First-principles data

(101) surface of α-cristobalite SiO2 with 4.9 Q³ silanols/nm², band of the Si-O stretch of OH bonded to Si (mixed with the bend of OH bonded to Si; motion of the slab's own bonds; the higher in wavenumber of 2 such; 2 modes per cell) at the reacting site before the step O-H* + Hf(MeCp)2Me(OMe) → O-Hf(MeCp)2Me* + MeOH, 1.6 nm² cell by r²SCAN+rVV10 (remark: not checked against measurements) -> I_IR per cell (E ⊥ surface) 12 km/mol
Ru(0001), with a quarter layer of O in hcp hollows (2×2), C atom (bonded to 2 H and 2 C) of intact adsorbed CpH, coverage 0.99 per nm² by r²SCAN ΔSCF on r²SCAN+rVV10 geometries (remark: not checked against measurements; a bond of the surface opens) -> core-level C 1s binding-energy shift (relative to C bonded to 2 H and 2 C in gaseous CpH, after adding the adsorbate-free surface's work function) -1.46 eV, initial-state part of the C 1s shift (relative to C bonded to 2 H and 2 C in gaseous CpH, after adding the adsorbate-free surface's work function) 1.05 eV, final-state (screening) part of the C 1s shift (relative to C bonded to 2 H and 2 C in gaseous CpH, after adding the adsorbate-free surface's work function) -2.51 eV
V_O + N near the interface of a-HfO2 on a-SiO2 (model 2), 0.3 Å into the amorphous HfO2 from interface 1 by HSE06 (remark: one site in one model; the passivant doesn't stay bonded at the defect; its depth differs with its charge; this method missed its lab check) -> isotropic N-14 hyperfine coupling constant of the atom with the largest spin density, charge state +4 5.4 MHz
As1 Ga1, Ir_Ga, charge +1, 1 unpaired electron, no free-carrier scattering, 1e20 defects/cm³ by r²SCAN + T-matrix and Boltzmann transport (remark: this method missed its lab check on dopants that give free carriers; the defect's scattering is probably a little low; leaves out scattering by the defect's spin or reorientation; rough, as its electronic state depends on the k-points) -> lattice thermal conductivity κ_L at room temperature for a boundary mean free path of 20 nm 5.03 W/(m K), lattice thermal conductivity κ_L at room temperature for a boundary mean free path of 100 nm 8.63 W/(m K), lattice thermal conductivity κ_L at room temperature for a boundary mean free path of 1000 nm 12.0 W/(m K)
WCl5/AlN(10-10), clean surface, coverage 1.08 per nm², intact by r²SCAN+rVV10 (remark: at best metastable, as a reacted form is lower in r2SCAN+rVV10) -> total Bader charge summed over the adsorbate atoms, net of nuclear charge -1.07 e, E_vac(after adsorption) − E_vac(before adsorption) 0.94 eV, unsigned net spin moment of the adsorbate by Hirshfeld population analysis 0.85 μ_B
Pca2₁ Hf0.5Zr0.5O2 with 12.5% Ce on the cation sites, (001) film at -2% biaxial strain, one quasi-random Hf14Zr14Ce4O64 cell, uniform polarization reversal with oxygen crossing the cation planes, through Pbcm by r²SCAN+rVV10 -> mean anion displacement relative to the cations 0.745 Å, path-averaged effective charge of an anion -1.99 e
hydroxylated m-ZrO2(-111) slab with 4.5 bridge-bonded OH per nm² of surface, S atom (bonded to H and C, and to Zr of the surface; donating an H bond to O) of intact adsorbed MeSH, coverage 0.75 per nm² by HSE06 ΔSCF on r²SCAN+rVV10 geometries (remark: not checked against measurements; at best metastable, as a reacted form is lower) -> core-level S 2p3/2 binding-energy shift (relative to S bonded to H and C in gaseous MeSH) -0.88 eV
reaction OH* → H* + O* on Al/Rh-terminated RhAl(110) precovered with 5.9 Al(CH3) per nm², 1.01 nm² cell by r²SCAN+rVV10//rev-vdW-DF2 (remark: not checked against measurements; the surface itself rearranges; an adsorbed state may be short-lived) -> reaction energy for separately adsorbed reactants and products 1.18 eV
rutile TiO2 (space group P42/mnm), Na on Ti's site by r2SCAN -> Bader charge of the Na atom in charge state -1 0.87 e
Al1 C1 Ti2 (space group P63/mmc), F_i, under 1 bar of F2, if no compound forms by RPBE on rescaled r²SCAN geometries (remark: not checked against measurements; beyond the dilute limit, so only a formal value) -> log10 of the fluorine solubility (atoms per host atom) at 100 °C 30.2, log10 of the fluorine solubility (atoms per host atom) at 400 °C 14.8, log10 of the fluorine solubility (atoms per host atom) at 800 °C 7.8
gaseous PBr3, name: phosphorus tribromide by G0W0@ωB97X-D3(BJ)//ωB97X-D3(BJ) -> binding energy of occupied level 7, counted from the highest, with levels of like energy grouped 19.2 eV
diamond(110) covered with H, neutral S atom on C's site, 1.07 nm² cell by HSE06-D3(BJ)//r²SCAN+rVV10 (remark: r2SCAN+rVV10 missed its lab check; a carrier lies partly on the slab's underside; its electronic state is in doubt; the reference's carrier lies at the surface, so it depends on that one's depth) -> ΔE_seg, 5th atomic layer → surface layer (< 0 if favourable) -6.21 eV, segregation energy from the fifth to the third atomic layer (negative if favorable) -0.52 eV, segregation energy to the fourth atomic layer, referenced to the fifth layer (negative if favorable) -0.11 eV
α-Al2O3 (space group R-3c), Pt on Al's site, net spin 0 μB at charge +1 and 1 μB at charge 0 by HSE06 (remark: from an extrapolated curve; such barriers missed their lab check, and real ones can be far lower) -> classical activation energy for electron capture at charge +1, from the CC diagram 0.91 eV
4H-SiC, Mg_Si–H_i, on the quasi-cubic site of Si, net spin 2 μB at charge +1 and 1 μB at charge 0, in a metastable form at charge +1 by DD-r²SCAN (remark: such barriers missed their lab check, and real ones can be far lower) -> Marcus barrier for valence-band hole capture by the 0 charge state 0.00 eV
perovskite-phase BaTiO3 with Ca occupying 2 of the Ba sites and Hf occupying 2 of the Ti sites in 8 formula units, one quasi-random cell, stress-free by LDA (remark: not checked against measurements) -> E_form from 0.75 perovskite-type BaTiO3 and 0.25 perovskite-type CaHfO3 143.4 meV per formula unit
reaction HfHCpCl* → HfCpCl* + H* on Hf/N-terminated HfN(100) by harmonic transition-state theory on r²SCAN+rVV10//rev-vdW-DF2 (remark: the same calculation in rev-vdW-DF2 missed its lab check on barriers) -> lg(k_fwd/s⁻¹) at 200 °C 3.2, lg(k_fwd/s⁻¹) at 300 °C 4.9, lg(k_fwd/s⁻¹) at 400 °C 6.2, lg(k_rev/s⁻¹) at 300 °C, site-normalised, unit coverages 9.0
protonolysis reaction Ta(CH3)3Cl2(g) + HCOOH(g) → Ta(HCOO)(CH3)3Cl(g) + HCl(g) by ωB97M-V//ωB97X-D3(BJ) (remark: this method missed its lab check on activation energies; the saddle lies below the separated products) -> ΔH‡(298 K) relative to separated reactants on the singlet surface -4.3 kJ/mol
bixbyite In2O3 (space group Ia-3), Al_In–Mo_In, charge +2, spin 1/2, on the In site with 6 O at a mean 2.18 Å and the In site with 6 O at a mean 2.19 Å, about C1 symmetry, nucleus: Mo with 6 O at 1.81 to 2.24 Å, part of the defect and with the most spin by PBEsol on HSE06 geometries (remark: transition-metal guests' couplings missed their lab check; the orbital term is left out, and may be large) -> a_iso for molybdenum-95 50.7 MHz, molybdenum-95 axial hyperfine coupling b (A∥ = a + 2b) 28.0 MHz
Al–Cl bond cleavage in Al(N(CH3)2)2Cl* to give Al(N(CH3)2)2* and Cl* on the Al-terminated (10-11) surface of Ni2Al3 by optB88-vdW//rev-vdW-DF2 (remark: this method puts whole depositions too far uphill) -> reaction energy for separately adsorbed reactants and products 0.43 eV
amorphous In-Ga-Zn-O (In:Ga:Zn = 2:3:1), O atom (of a hydroxyl; neighbours Ga at 1.90 Å (which has 4 O), In at 2.24 Å (6 O), In at 2.57 Å (4 O); H at 0.989 Å; 0.99 Å from the defect) at interstitial H (charge -1; as a hydroxyl; nearest metals Ga at 2.4 Å, Ga at 2.8 Å, Zn at 2.8 Å, In at 2.9 Å and In at 3.1 Å) by r2SCAN (remark: not checked against measurements; a learned potential made the glass; it may ionize in a larger cell; metals trap two of the electrons, and in HSE06 such forms are almost never as stable as charge +1; includes a lasting rearrangement of the glass; without the cell's charged background, about 0.2 eV higher per unit of positive charge; with the core hole its sign may differ) -> initial-state O 1s binding energy relative to the average for oxygen in the defect-free film 1.07 eV, O 1s BE shift (initial state only, same atom, defective minus pristine) 1.08 eV
non-crystalline SiOₓ of composition x = 1.75 (Si40O70 cell), one N2 molecule, at one cell's bottleneck, in a ring of 7 Si and 6 O atoms, centred 2.13 Å from the nearest atom of the undisturbed glass, closest contact N to O 2.56 Å, at the transition state by r²SCAN+rVV10 (remark: the glass is a bond-switching model) -> overall charge on the molecule by Bader partitioning -0.03 e, length of the intramolecular bond (r_intra) 1.113 Å, largest single-atom displacement of the glass network 0.49 Å, ΔE_strain of the amorphous host 0.45 eV
monoclinic (P21/c) ZrO2 with La on 3.12% and Sc on 3.12% of cation sites and compensating vacancies on 1.56% of O sites, stress-free, one quasi-random Zr30LaScO63 cell by PBEsol (remark: not checked against measurements) -> shortest axis of the pseudocubic unit cell 5.140 Å, intermediate pseudocubic lattice parameter 5.221 Å, longest pseudocubic lattice parameter 5.305 Å
SiH2Cl2/NbSi2(10-12) (Si termination, CH3O precoverage 7.8 nm⁻²), 1.53 nm² cell by optB88-vdW//rev-vdW-DF2 (remark: the same calculation in rev-vdW-DF2 missed its lab check on clean surfaces; the surface itself rearranges; an adsorbed state may be short-lived; it may split as it lands; it binds differently on the clean surface) -> adsorption energy difference from the bare surface (positive if weaker) 0.39 eV
amorphous In-Ga-Zn-O (In:Ga:Zn = 5:1:6), O atom (bonded to 3 In and 1 Zn; 3.97 Å from the defect) at interstitial H (charge +1; as a hydroxyl; nearest metals In at 2.5 Å, In at 2.6 Å, In at 2.7 Å, Ga at 2.7 Å and Zn at 3.0 Å) by r2SCAN (remark: such values missed their lab check; a learned potential made the glass) -> electric quadrupole coupling constant C_Q of the O-17 nucleus -2.35 MHz, η (EFG) 0.80